When In4GaAlSb6 (Cm, #8) is calculated with DFT (PBE) (remark: doubtful: it includes the strain energy of another functional's geometry), the ΔHf is -0.1 eV atom⁻¹.